Calculated properties

Task: estimate the r²SCAN result for an unsupported nanowire of diameter 0.56 nm with its axis along [111], made of osmium silicide (OsSi) in No. 221 (10 atoms per unit cell, composition Os5Si5).
Answer: N_broken/N_bulk for bonds no longer than 3.05 Å in the ideal cut 46 % and fraction of undercoordinated atoms in the ideal bulk-cut structure 100 %

Task: estimate the optB86b-vdW result for a MoS2 multilayer of 6 layers stacked AbA/CaC/BcB/CaC/AbA/BcB from the bottom up (stacking listed bottom to top, anions in uppercase) (remark: not checked against measurements).
Answer: Δz between the facing atomic planes of layers 1 and 2 (bottom layer = 1) 3.038 Å, Δz between the facing atomic planes of layers 2 and 3 (bottom layer = 1) 3.036 Å, Δz between the facing atomic planes of layers 3 and 4 (bottom layer = 1) 3.036 Å, Δz between the facing atomic planes of layers 4 and 5 (bottom layer = 1) 3.035 Å and Δz between the facing atomic planes of layers 5 and 6 (bottom layer = 1) 3.038 Å

Task: estimate the optB88-vdW//rev-vdW-DF2 result for the elementary step N2O* → NO* + N* on EtCp-covered Ir(111) (1.9 EtCp nm⁻²) (slab cell with a surface area of 1.61 nm²) (remark: the same calculation in rev-vdW-DF2 missed its lab check on clean surfaces' barriers).
Answer: reaction barrier measured from the adsorbed reactant 0.65 eV and transition-state level on the energy profile, with the gas-phase reactant as zero -0.25 eV

Q: What does HSE06 on r2SCAN geometries give for a Zn atom (bonded to 4 O at 1.92 to 2.06 Å) in amorphous In-Ga-Zn oxide (In:Ga:Zn = 2:1:2) (defect-free, quenched sample 5) (remark: such values missed their lab check; a learned potential made the glass)?
A: The ⁶⁷Zn C_Q is -21.1 MHz.

Task: estimate the r2SCAN with half a core hole result for an O atom (neighbours Ga at 1.80 Å (which has 4 O), Ga at 1.86 Å (6 O), Ga at 2.33 Å (5 O); 3.69 Å from the defect) at an O vacancy (charge 0; the missing O was bonded to 3 Ga; nearest metals Ga at 1.3 Å, Ga at 1.4 Å, Ga at 3.0 Å, Ga at 3.2 Å and Ga at 3.5 Å) in a-GaZnO (Ga:Zn = 5:1) (remark: such values missed their lab check; a learned potential made the glass; includes a lasting rearrangement of the glass).
Answer: O K-edge absorption onset shift relative to the same atom without the defect -0.49 eV and ΔE_centroid (O K-edge XAS, relative to the same atom without the defect) 0.01 eV

Task: estimate the PBEsol on HSE06 geometries result for K_i–Al_Si in α-quartz SiO2 in No. 154 (defect charge +1, electron spin 1/2, point symmetry ~C1) (remark: HSE06, which gave the structure, may spread the hole too far).
Answer: total spin population on the Al atoms -0.01 electrons, total spin population on the K atoms 0.00 electrons, total spin population on the O atoms 1.01 electrons and total spin population on the Si atoms 0.00 electrons

Q: What does transition-state theory on rev-vdW-DF2//r2SCAN+rVV10 give for the reaction N-H* + VCl4 → N-VCl3* + HCl (first ligand exchange) on β-Si3N4(0001) surface with 6.0 NH2/nm² and 6.0 NH/nm² (in-plane supercell area 1.50 nm²) (remark: r2SCAN+rVV10 missed its lab check on barriers; a lower path may exist)?
A: The common logarithm of the barrier-crossing frequency per free site, in s⁻¹, from the gas at 1 Torr and 100 °C is -0.1, the common logarithm of the barrier-crossing frequency per free site, in s⁻¹, from the gas at 1 Torr and 200 °C is 0.0, the common logarithm of the barrier-crossing frequency per free site, in s⁻¹, from the gas at 1 Torr and 300 °C is 0.1, the common logarithm of the barrier-crossing frequency per free site, in s⁻¹, from the gas at 1 Torr and 400 °C is 0.2, the log10 of the surface reaction rate constant in s⁻¹, starting from the adsorbed state, at 100 °C is 2.6 and the log10 of the surface reaction rate constant in s⁻¹, starting from the adsorbed state, at 200 °C is 4.8.

Q: What does HSE06 give for W_Hf–Lu_Hf in monoclinic HfO2 in No. 14 (charge 0, spin 1/2, about C1 symmetry, nucleus: W with 7 O at 1.92 to 2.22 Å, part of the defect and with the most spin) (remark: transition-metal guests' couplings missed their lab check; the orbital term is left out, and may be large; the isotropic part lacks core polarization; in a test radical the isotropic part was over 25% off the all-electron value)?
A: The ¹⁸³W anisotropic HFCC (A∥ − A_iso)/2 is 36.9 MHz.

Task: estimate the r2SCAN+rVV10 result for the band of the bend of OH bonded to Ga (one mode per cell) at the reacting site before the step O-H* + O-Si(SiCl3)Cl2* → (O)2Si(SiCl3)Cl* + HCl (earlier: Si2Cl6 binds at O-H and loses Cl as HCl; SiCl3 = trichlorosilyl) on amorphous InGaZnO4 slab bearing 6.9 OH per square nanometer of surface (1.2 nm² per periodic cell) (remark: not checked against measurements; one small patch, and a learned potential made the glass).
Answer: I_IR per cell (E ⊥ surface) 15 km/mol

Q: What does ωB97X-D3(BJ) give for the gas-phase protolysis Nb((CH3)3CN)(N(CH3)2)3 + H2O2 → Nb((CH3)3CN)(N(CH3)2)2(OOH) + HN(CH3)2?
A: The r(Nb–N) of the reacting bond in the first reactant is 2.00 Å, the first-reactant Mayer bond order for the Nb–N bond that undergoes reaction is 0.85, the Hirshfeld stockholder charge of the first reactant's niobium atom is 0.78 e, the length of the reacting H–O bond in the second reactant is 0.97 Å and the Mayer bond index for the H-O bond that reacts in the second reactant is 0.98.

Q: What does PBEsol give for Sr-site-substituted SrTiO3 in the perovskite structure (4 Pb per 8 f.u.) (1 SQS cell, unstressed, sp. gr. P42mc, a_pc ≤ b_pc ≤ c_pc) (remark: the same calculation in PBEsol on the r2SCAN+rVV10 structure missed its lab check)?
A: The optical dielectric constant ε_opt (E ∥ a) is 6.76, the ion-clamped dielectric constant along b is 6.76 and the high-frequency dielectric constant along c is 6.27.

Task: estimate the ωB97M-V//ωB97X-D3(BJ) result for the dissociative (e,2e) ionization of gas-phase Cr(CO)4(NH3) to NH3⁺ and neutral Cr(CO)4 (remark: not checked against measurements).
Answer: thermodynamic threshold (T = 0 K) 11.39 eV

Task: estimate the HSE06 result for H_i–Mg_Al in sapphire (Al2O3) (total spin moment of 0 μB in the 0 charge state and 1 μB in the -1 charge state, with a metastable structure in the 0 charge state) (remark: one charge is never the lowest (negative U)).
Answer: acceptor ionization energy (−1/0) 6.38 eV and (−1/0) thermodynamic transition level below the conduction band edge 1.74 eV

Task: estimate the ωB97X-D3(BJ) result for the gas-phase ligand exchange BHCl2 + SiH4 → BH2Cl + SiH3Cl.
Answer: r(B–Cl) of the reacting bond in the first reactant 1.74 Å, first-reactant Mayer bond order for the B–Cl bond that undergoes reaction 1.32, Hirshfeld stockholder charge of the first reactant's boron atom 0.16 e, length of the reacting Si–H bond in the second reactant 1.48 Å, Mayer bond index for the Si-H bond that reacts in the second reactant 0.96 and Hirshfeld charge on Si in the second reactant 0.29 e

Task: estimate the DD-RSH-CAM result for the point defect As_Zn in inverse spinel Zn2SnO4 in No. 91 (substitutional site 4a, coordination number 6 with O ligands, mean bond length at the site 2.13 Å) (remark: the host's gap may be too wide).
Answer: (+1/+3) thermodynamic transition level above the valence band edge 3.42 eV and (+1/+3) thermodynamic transition level below the conduction band edge 1.36 eV

Q: What does PW6B95-D3(BJ)//ωB97X-D3(BJ) give for the gas-phase ligand exchange MoH3Cl2 + SiH4 → MoH4Cl + SiH3Cl (remark: not checked against measurements)?
A: The reaction enthalpy ΔH_r (298 K) is 71.7 kJ/mol.

Q: What does r²SCAN give for interstitial Ar in TaC in Fm-3m (most stable site, Ar takes a site of C and pushes that atom out, Ar next to 6 C and 6 Ta, host C displaced off the lattice sites, Ar taken from Ar gas) (remark: not checked against measurements; the small cell strains the interstitial, raising its energy)?
A: The solution energy without ZPE correction is 14.19 eV and the ZPE-corrected solution energy is 14.24 eV.

Task: estimate the RPBE//rev-vdW-DF2 result for Si3H8(ads) → SiH3SiHSiH3(ads) + H(ads) over Cl-precovered (7.2 per nm²) Ru/Si-terminated RuSi(110) of the CsCl type (slab cell with a surface area of 0.97 nm²) (remark: the surface itself rearranges; the layer rearranges into a higher form than its reference, and a lower one may exist; it may split as it lands; the barrier may be too high, as the path starts above the reactants' lowest state).
Answer: reaction barrier measured from the adsorbed reactant 1.19 eV

Q: What does r2SCAN ΔSCF on r2SCAN+rVV10 geometries give for a C atom (bonded to H, O and 2 C) of intact adsorbed iPrOH on bare MgO (100) substrate (coverage 0.71 × 10¹⁴ cm⁻²)?
A: The C 1s binding energy (referenced to the vacuum level of the adsorbate-free surface, calibrated to one measured line) is 291.30 eV.

Q: What does ωB97M-V//ωB97X-D3(BJ) give for the gas-phase dissociation Zr(NHtBu)(OMe)3⁺ → Zr(NHtBu)(OMe)2 + OCH3⁺ (rearranged) (remark: not checked against measurements)?
A: The ΔE of dissociation at 0 K is 4.62 eV.

Task: estimate the harmonic transition-state theory on r2SCAN+rVV10//rev-vdW-DF2 result for the reaction MoBr4* → MoBr3* + Br* on Si-terminated tetragonal MoSi2(112) precovered with 4.0 N(CH3)2 per nm² (1.24 nm² cell) (remark: the same calculation in rev-vdW-DF2 missed its lab check on clean surfaces' barriers; the surface itself rearranges; the layer rearranges into a higher form than its reference, and a lower one may exist; the path may rise further; only an estimate, as no saddle converged; may be too fast, as any rise to the separated fragments isn't counted).
Answer: log10 of the reactive sticking probability at 300 °C, assuming no blocking by the layer -10.5

Task: estimate the TASK on r2SCAN geometries result for Zn2SnO4 (P4122) with Ge on 6.25% of the Sn sites (7.7×10²⁰ cm⁻³) (periodic array of neutral dopants, at the undoped r2SCAN lattice, no spin-orbit coupling) (remark: not checked against measurements).
Answer: theoretical undoped host band gap 2.894 eV and theoretical bandgap from the top of the filled bands to the bottom of the empty bands in the doped cell, on the sampled k-mesh 2.870 eV

Q: What does HSE06 give for Ga on As's site next to a vacancy of As in zinc-blende GaAs in F-43m (charge +2, spin 1/2, about Cs symmetry, nucleus: Ga with 4 As at 2.45 to 2.47 Å, 6.15 Å from the atom with the most spin, mean of 2 alike) (remark: probably depends on the cell's size; the isotropic part lacks core polarization)?
A: The isotropic hyperfine parameter a(⁶⁹Ga) is 18.8 MHz and the Ga-69 dipolar hyperfine constant A_dip (A∥ = A_iso + 2A_dip) is 6.53 MHz.

Task: estimate the DD-PBE0 on HSE06 geometries result for Cl_O–C_O in monoclinic ZrO2 in No. 14 (charge 0, spin 1/2, on the O site with 4 Zr at a mean 2.21 Å and the O site with 3 Zr at a mean 2.09 Å, about C1 symmetry, nucleus: Zr with 6 O at 2.09 to 2.23 Å, 1 C at 2.27 Å and 1 Cl at 3.24 Å, 2.27 Å from the atom with the most spin) (remark: this charge is never the stable one).
Answer: e²qQ/h (⁹¹Zr) 26.6 MHz and integrated spin magnetization in the atom's Voronoi volume 0.005 electrons

Task: estimate the ωB97M-V/SMD//B3LYP-D4 result for the first transition state (TS1) for breaking the Si-N bond of the Si3N4 model cluster Si(OH)3-NH2 with NH3 in water (3 further explicit waters, etchant at 1 mol/L, associative path; at this point: Si-N forms).
Answer: Wiberg index of the scissile Si–N bond to the leaving group 0.47, intrinsic atomic orbital partial charge on the central silicon atom 1.84 e, IAO charge on the leaving N -0.77 e and Wiberg index of the developing Si···N bond 0.16

Q: What does ωB97X-D3(BJ) give for the gas-phase adduct of Ta(CH3)3Cl2 with HBr preceding protonolysis to Ta(CH3)3BrCl and HCl (S = 0)?
A: The S − ΣS(free reactants) at 298 K, 1 bar is -110.7 J/(mol K) and the net charge of the first reactant fragment from Hirshfeld population analysis is -0.01 e.

Task: estimate the HSE06-D3(BJ)//r2SCAN+rVV10 result for the reaction CH3* + H* → CH4(g) (recombinative desorption) at two bonded surface atoms (B-CH3 and N-H) on otherwise clean GaN(10-10) surface (in-plane supercell area 1.32 nm²) (remark: not checked against measurements).
Answer: reaction energy including product desorption 0.62 eV, energy of reaction to the adsorbed products (desorption not included) 0.34 eV and desorption energy of the gaseous product 0.28 eV

Q: What does r2SCAN+rVV10 give for a free-standing (111) film of 5 cation layers cut from cubic (fluorite, Fm-3m) CeO2 (with 3 HF taken up on each face per 51 Å² cell) (remark: not checked against measurements)?
A: The effective coordination number in cation layer 1 from the surface, averaged over both faces is 7.2, the effective coordination number in cation layer 2 from the surface, averaged over both faces is 8.0 and the effective coordination number in cation layer 3 from the surface, averaged over both faces is 8.0.

Task: estimate the r²SCAN result for the 13 O atoms (those within 4 Å of the defect) at interstitial H (charge -1; as H on metal; nearest metals In at 1.8 Å, In at 2.2 Å, Zn at 2.8 Å, In at 3.2 Å and Ga at 3.4 Å) in amorphous 3:2:1 indium-gallium-zinc oxide (remark: not checked against measurements; a learned potential made the glass; usually not the lowest form at this charge; without the cell's charged background, about 0.2 eV higher per unit of positive charge).
Answer: average initial-state O 1s core-level binding energy shift relative to the same atoms in the defect-free structure -0.20 eV

Q: What does ωB97M-V//ωB97X-D3(BJ) give for gaseous YEt(OH) (name: ethyl(hydroxo)yttrium) (remark: not checked against measurements)?
A: The adiabatic electron affinity (AEA) is 0.85 eV.

Q: What does r²SCAN give for V_O–La_Zr in ordered Hf0.5Zr0.5O2 in No. 7 (at an O site coordinated by 1 Hf and 2 Zr (mean distance 2.11 Å), magnetic moment 1 μB in charge state +2 and 0 μB in charge state +1) (remark: one charge would lose its carrier to a band; the host also self-traps holes; from an extrapolated curve; such barriers missed their lab check, and real ones can be far lower)?
A: The E_b,p (classical, CC diagram, q = +1 before capture) is 0.30 eV and the activation barrier for capture of a hole at charge +1, Marcus model is 0.31 eV.

Task: estimate the r2SCAN+rVV10 result for an uncharged 180° domain wall in an NbOI2-type monolayer of NbOFCl (F above, Cl below) (started within a pair of chains, two walls per 2 cells) (remark: not checked against measurements; the wall may be at a saddle, and functionals differ widely).
Answer: domain wall formation energy (< 0 when stripe domains are lower in energy) -0.41 meV/Å and peak polar displacement between the walls normalised to that of the uniformly polarised layer 1.02